gas-phase dissociative ionization e⁻ + SbH(NHMe)2 → SbH(NHMe) + NHMe⁺ (rearranged) + 2 e⁻ by CCSD(T)//ωB97X-D3(BJ) (remark: not checked against measurements) => thermochemical threshold energy at 0 K 8.47 eV
CaRu2Ge2 in I4/mmm, r2SCAN structure by HSE06 => product ρλ of resistivity and mean free path (constant mean free path, along a) 23.9 ×10⁻¹⁶ Ω m², product ρλ of resistivity and mean free path (constant mean free path, along c) 43.9 ×10⁻¹⁶ Ω m², product ρλ of resistivity and mean free path (constant mean free path, from the conductivity's mean over directions) 28.2 ×10⁻¹⁶ Ω m²
gas-phase ion-pair formation e⁻ + CoMe(CO) → Co(CO)⁺ + CH3⁻ + e⁻ by ωB97M-V//ωB97X-D3(BJ) (remark: not checked against measurements) => thermochemical threshold energy at 0 K 9.37 eV
polar orthorhombic (Pca21) HfO2 with Y on 3.12% of the cation sites and Nb on 3.12% of the cation sites, stress-free, one quasi-random Hf30YNbO64 cell, uniform polarization reversal with the polar and spacer layers swapping roles by PBEsol (remark: not checked against measurements; another path to the same state is lower) => switching barrier 84.2 meV per formula unit
Cu/1T-HfS2 monolayer with one upper-face S monovacancy (one Cu atom, no substrate), where it lands from above by r²SCAN+rVV10 (remark: this method missed its lab check) => height above the sheet's mid-plane 1.57 Å
gas-phase ion-pair formation e⁻ + WCp2H2 → WCpH2⁺ + Cp⁻ + e⁻ by ωB97M-V//ωB97X-D3(BJ) (remark: not checked against measurements) => thermochemical threshold energy at 0 K 10.45 eV
H* + MoBr4* → HBr* + MoBr3* on Si-terminated Mo3Si(110) by harmonic transition-state theory on r²SCAN+rVV10//rev-vdW-DF2 (remark: the same calculation in rev-vdW-DF2 missed its lab check on barriers; probably too high; only an estimate, as no saddle converged) => log10 of the forward rate constant in s⁻¹ (200 °C, per site at unit coverages) 1.7, log10 of the forward rate constant in s⁻¹ (300 °C, per site at unit coverages) 4.2, log10 of the forward rate constant in s⁻¹ (400 °C, per site at unit coverages) 5.9, log10 of the backward rate constant in s⁻¹ (300 °C, per site at unit coverages) 6.5
methylated amorphous SiO2 (a model of SiOCH), with 2.8 Si-CH3 and 1.4 OH per nm², reaction Ru(tmm)(CO)3 → Ru(tmm)(CO)2* + CO (Ru(tmm)(CO)3 = tricarbonyl(trimethylenemethane)ruthenium) at a full inhibitor layer of butanoic acid (bound by nPrCOOH + OH* → C4H7O2* + H2O; 0.7 per nm²), 1.45 nm² cell, gas at 10 Pa by transition-state theory on optB88-vdW//r²SCAN+rVV10 (remark: not checked against measurements; an unconfirmed saddle; one patch of a glass that a learned potential made; the slab may have a lower form; with estimated vibrations) => log10 of the net rate per site in s⁻¹, ignoring competing reactions (150 °C) -12.5, log10 of the net rate per site in s⁻¹, ignoring competing reactions (250 °C) -10.2, log10 of the net rate per site in s⁻¹, ignoring competing reactions (350 °C) -8.6